compound, symmetry, case, functional, remark, result
elementary step RuH(PF3)2* + * → Ru(PF3)2* + H* on RuAl(100) with Al termination, -, -, RPBE//rev-vdW-DF2, -, activation barrier from the adsorbed reactant 0.92 eV
the third intermediate in the aqueous cleavage of the Si-N bond of Si(NHSiH3)2F-NHSiH3 (a cluster model of silicon nitride) by acid hydrolysis with H3O⁺, -, "3 further explicit waters, etchant at 1 mol/L, associative path; at this point: adduct", B3LYP-D4/C-PCM, -, Si-N distance (bond to the leaving group) 1.980 Å; Si-O distance (new bond) 1.659 Å; angle between the new bond and the bond to the leaving group 85 degrees
amorphous In-Zn-O with In:Zn = 1:3, -, "O atom (neighbours In at 2.13 Å (which has 6 O), In at 2.15 Å (6 O), In at 2.16 Å (6 O), Zn at 2.28 Å (3 O); 3.62 Å from the defect) at an O vacancy (charge 0; the missing O was bonded to 1 In and 3 Zn; nearest metals Zn at 1.7 Å, Zn at 1.9 Å, In at 2.2 Å, Zn at 2.4 Å and Zn at 3.1 Å)", HSE06 ΔSCF on r2SCAN geometries, not checked against measurements; a learned potential made the glass; it may ionize in a larger cell, core-level O 1s binding-energy shift (relative to its element's mean in the defect-free film) -0.38 eV
gas-phase oxidative addition IrCp(CO) + SiH4 → IrH(SiH3)Cp(CO), -, -, r2SCAN-D4//ωB97X-D3(BJ), "the same calculation in ωB97M-V missed its lab check on activation energies; part of the path wasn't followed, so the barrier may be higher; strong spin-orbit coupling is left out", "transition-state enthalpy at 298 K (relative to the separated reactants, triplet path) -15.5 kJ/mol"
"GaN with 50% cation-site Sc doping in the layered-hexagonal (h-BN-type) phase, layers held planar", -, "pinned to the wurtzite polymorph's (0001) surface mesh, biaxial in-plane strain of +1%, cation disorder from a single Ga24Sc24N48 SQS", r²SCAN, not checked against measurements, energy relative to the wurtzite film 142.0 meV per formula unit
MoO2Cl2* + Zn* -> MoO2Cl* + ZnCl* on Mo (110), -, -, harmonic transition-state theory on RPBE//rev-vdW-DF2, "only an estimate, as no saddle converged", "log10 of the forward rate constant in s⁻¹ (200 °C, per site at unit coverages) 7.8; log10 of the forward rate constant in s⁻¹ (300 °C, per site at unit coverages) 8.7; log10 of the forward rate constant in s⁻¹ (400 °C, per site at unit coverages) 9.3; log10 of the backward rate constant in s⁻¹ (300 °C, per site at unit coverages) 8.6"
wurtzite GaN, No. 186, "Fe-on-Ga substitution, orientation-averaged, defect charge +1, spin moment 4 μ_B, concentration 1·10²⁰ cm⁻³, neglecting scattering by free electrons and holes", HSE06 (partly with r2SCAN force constants) + T-matrix and Boltzmann transport, "the same calculation in r2SCAN missed its lab check on dopants that give free carriers; the defect's scattering is probably a little low; leaves out scattering by the defect's spin or reorientation; from a small supercell, whose images affect the defect strongly", lattice thermal conductivity at 200 K 230 W/(m K); lattice thermal conductivity at 400 K 116 W/(m K); lattice thermal conductivity at 600 K 79.3 W/(m K)
*CCOH → *CCO + *H over Ru(10-11), -, -, harmonic transition-state theory on r2SCAN+rVV10//rev-vdW-DF2, the same calculation in rev-vdW-DF2 missed its lab check on barriers, "log10 of the forward rate constant in s⁻¹ (200 °C) 3.4; log10 of the forward rate constant in s⁻¹ (300 °C) 5.1; log10 of the forward rate constant in s⁻¹ (400 °C) 6.3; log10 of the backward rate constant in s⁻¹ (300 °C, per site at unit coverages) -2.5"
an adatom of N on free-standing monolayer 2H-WS2, -, -, HSE06, the same atoms are lower as another defect; not checked against measurements, formation energy when neutral (from N2 gas) 4.25 eV
C dangling bond (three Si back bonds) near the interface of SiO2 with the polar faces of 4H-SiC, -, "0.8 Å into the 4H-SiC from interface 2, the C face, (000-1), of 4H-SiC against SiO2, total charge +1, reaction: C-H + H on an anion → bare C + H2", r2SCAN + harmonic transition-state theory, one path at one site in one model; only H's modes are counted; no tunnelling; the same calculation in HSE06 missed its lab check, "kinetic isotope effect on the forward rate, hydrogen over deuterium (at 125 °C) 3.7; kinetic isotope effect on the forward rate, hydrogen over deuterium (at 400 °C) 1.9; kinetic isotope effect on the reverse rate, hydrogen over deuterium (at 125 °C) 1.2; kinetic isotope effect on the reverse rate, hydrogen over deuterium (at 400 °C) 1.4"
one N atom replacing one O atom in a-InGaZnO4 at a reduced density of 4.75 g/cm³, -, "first shell of the O site before the defect is introduced: Ga at 1.82 Å, In at 2.06 and 2.11 Å", r²SCAN, "a learned potential made the glass; not checked against measurements, and a related check on crystals missed; a single hole may be bound too weakly; one site in one model", effective correlation energy U 0.57 eV
the reaction Si3H8* → SiH3SiHSiH3* + H* on Si-terminated Mo3Si(110), -, -, harmonic transition-state theory on optB88-vdW//rev-vdW-DF2, the same calculation in rev-vdW-DF2 missed its lab check on barriers; an adsorbate has partly split; it probably has a faster way to split, "log10 of the backward rate constant in s⁻¹ (300 °C, per site at unit coverages) 8.1"
reaction [Ni(H2O)6]²⁺ + HO2⁻ ⇌ [Ni(HO2)(H2O)5]⁺ + H2O in aqueous solution, -, "ligand, in any protonation state: peroxide", ωB97M-V/SMD//B3LYP-D4 with no outer waters, this method missed its lab check; the method's mean absolute error on like measurements is 8.1 log units, log10 of the binding constant at 25 °C 11.0; standard Gibbs energy of reaction at 25 °C -62.8 kJ/mol
gaseous AlO2, -, name: aluminium dioxide, CCSD(T)//ωB97X-D3(BJ), not checked against measurements, vertical ionization energy 10.51 eV; vertical electron affinity 4.10 eV; adiabatic electron affinity 4.24 eV; anion vertical detachment energy 4.35 eV
gas-phase reaction Cr(iPr-fmd)3 → Cr(iPr-fmd)2 + iPr-fmd, -, "iPr-fmd: N,N'-diisopropylformamidinato", a collision-limit estimate on PBE0-D3(BJ), not checked against measurements, log10 of an upper bound on the high-pressure rate constant in s⁻¹ (200 °C) -6.2; log10 of an upper bound on the high-pressure rate constant in s⁻¹ (300 °C) -1.3; log10 of an upper bound on the high-pressure rate constant in s⁻¹ (400 °C) 2.2
amorphous HfO2 with 6.7 OH per nm², -, "reaction PhCOOH → C7H5O2* + H* (by O-H scission; PhCOOH = benzoic acid), 1.19 nm² cell", r2SCAN+rVV10, one patch of a glass that a learned potential made; other bonds change too, length of the new H-O bond in the product 0.98 Å; length of the new O-Hf bond in the product 2.26 Å
gaseous HfI4, -, name: hafnium tetraiodide, r2SCAN-D4//ωB97X-D3(BJ), not checked against measurements, vertical ionization energy 8.94 eV; adiabatic ionization energy 9.18 eV; adiabatic electron affinity 1.57 eV
diamond cubic Si, Fd-3m, "Zn on Si's site next to Zn on Si's site, charge -1, spin 1/2, about C2h symmetry, nucleus: Si with 4 Si at 2.36 Å, 3.84 Å from the atom with the most spin, mean of 4 alike", DD-PBE0 on HSE06 geometries, probably depends on the cell's size, net spin on the atom (in its Voronoi cell) 0.011 electrons
Ruddlesden-Popper Sr2TiO4 with 1 Hf for Ti in 4 formula units, -, "stress-free, space group P4/m, the ideal Ruddlesden-Popper cell's axes a ≤ b", GGA-PBEsol, the same calculation in r2SCAN+rVV10 missed its lab check, soft-mode frequency along a 60 cm-1; soft-mode frequency along b 60 cm-1; soft-mode frequency along c 206 cm-1; soft-mode share of the ionic permittivity along a 0.24; soft-mode share of the ionic permittivity along b 0.24; soft-mode share of the ionic permittivity along c 0.18
the aqueous equilibrium [Cr(HO2)(H2O)5]²⁺ ⇌ [Cr(HO2)(OH)(H2O)4]⁺ + H⁺, -, "ligand, in any protonation state: peroxide", r2SCAN-D4/SMD//B3LYP-D4 with no outer waters and a literature proton hydration energy, the same calculation in ωB97M-V/SMD missed its lab check; the method's mean absolute error on like measurements is 4.0 log units, pKa at 25 °C 0.4
"bare CoSi2(111), ending in a Si-Co-Si trilayer", -, "surface Co atom (bonded to 6 Si, and to C of the adsorbate; 0.5 Å below the adsorbate-free surface's top heavy atom) beside reacted CF2 (split into CF (on Co and Si) and F (on Si)), coverage 0.91 per nm²", r2SCAN+rVV10, other products may be lower, shortest bond length Co-Si 2.29 Å; longest bond length Co-Si 2.36 Å; bond length Co-C (to the adsorbate) 1.96 Å
Rh, No. 225, "unsupported (100) film with a thickness of 0.76 nm, made, 4 monolayers, 300 K, transport along [011], projected onto atomic spheres", r²SCAN, "magnetic here, unlike the bulk, perhaps spuriously; functionals differ widely on its moments", share of the ballistic conductance (layer 1 from the top) 26.7 %; share of the ballistic conductance (layer 2 from the top) 23.3 %
β-Ga2O3, No. 12, "Ag-on-Ga substitution, Ga site with 6 O ligands, mean bond length 2.00 Å, net spin moment 0 μB when the charge is +2 and 1 μB when it is +1", r2SCAN + one-dimensional multiphonon theory with HSE06 coupling, "one charge would lose its carrier to a band; the host also self-traps holes; the repulsion is overstated; depends on where the coupling is taken; such values missed their lab check badly, and real capture can be far faster", direct multiphonon capture cross-section at 300 K (hole capture at charge +1) 2e-24 cm²
Si solute atom at the [1-10]-axis Σ11 symmetric tilt CSL boundary on the (113) plane of fcc Al, -, "energetically preferred site, 0.93 nm² of boundary area per solute atom", r²SCAN, -, shortest Si-Al distance from the solute 2.62 Å; Bader charge of the Si solute -1.78 e; Voronoi volume of the Si solute 16.0 Å³
reaction TaI5(g) + e⁻ → TaI4⁻(g) + I(g), -, -, ωB97M-V//ωB97X-D3(BJ), "not checked against measurements; unsure, as CCSD(T) disagrees", thermochemical threshold energy at 0 K -0.95 eV
a free-standing (112) film of 8 cation layers cut from tetragonal (P42/nmc) ZrO2, -, "indexed on a 3.6 × 3.6 × 5.2 Å cell, with 3 H2O taken up on each face per 37 Å² cell", PBEsol on r2SCAN+rVV10 geometries, the same calculation in r2SCAN+rVV10 missed its lab check; it may have no barrier to the lower form; only metastable, "surface energy (mean of both faces, relative to the crystal and free H2O at 0 K) -0.28 J/m2; energy change from the bare film (per H2O taken up, negative if favorable) -1.436 eV"
gas-phase dissociative ionization e⁻ + PO(OMe) → P(OMe)⁺ + O + 2 e⁻, -, -, ωB97M-V//ωB97X-D3(BJ), not checked against measurements, thermochemical threshold energy at 0 K 15.03 eV
alpha-quartz SiO2, -, "Pt interstitial, μ_tot(q = -1) = 1 μB, μ_tot(q = -2) = 0 μB, q = -2 in a metastable atomic configuration", r²SCAN, one charge is never the lowest (negative U); such energies were too low in their lab check, vertical photoionization energy (electron release from charge -2) 2.59 eV; vertical emission energy if radiative (hole capture at charge -2) 4.02 eV
gas-phase reaction Mo(OH)6 → Mo(OH)5 + OH, -, -, r2SCAN-D4//PBE0-D3(BJ), not checked against measurements, bond dissociation enthalpy at 298 K 244.6 kJ/mol
clean Ir(111), -, "C atom (in C2H6Si; bonded to 3 H and Si; one of 2 alike) of the adsorbed product of the step SiMe3* → SiMe2* + Me* (earlier: SiMe3(NMe2) dissociates at its bond to NMe2), 0.98 nm⁻² coverage", r2SCAN on r2SCAN+rVV10 geometries, the product may have lower forms, "Bader charge of C (ground state) -0.68 e; Bader charge of C (with the core hole, counting its charge) -1.38 e; adsorbate's gain of Bader electrons with the core hole (which overstates the charge transfer) 0.73"
amorphous In-Ga-Zn oxide (In:Ga:Zn = 1:1:2), -, "Zn atom (bonded to 4 O at 1.89 to 2.00 Å), defect-free, quenched sample 3", r²SCAN, "such values missed their lab check; a learned potential made the glass; the sign means little, as η is near 1", quadrupole coupling C_Q of ⁶⁷Zn 14.8 MHz; field-gradient asymmetry η 0.95
the aqueous oxidation of the Ge-Ge bond of GeH2F-GeH3 (a cluster model of germanium) by HO2⁻, -, "3 further explicit waters, etchant at 1 mol/L, multistep oxidation", LC-ωPBE-D3(BJ)/SMD//B3LYP-D4, this method missed its lab check; ωB97M-V's barriers for Ge and SiGe are far above those from measured etch rates, "Gibbs energy barrier at 25 °C (largest rise from the reactants or any minimum reached first) 116.6 kJ/mol; log10 of the Eyring rate per bond in s⁻¹ (25 °C, 1 mol/L of etchant) -7.6"